Computed values

Crystal; Space group; System; Theory; Remark; Relative energy E_rel with Cmm2 (form 1) taken as zero [meV/atom]
WMoO6; Cmm2; relaxed from Cmm2 form 2; GGA-PBE; doubtful: a label or description may not fit the structure that was computed; 0.000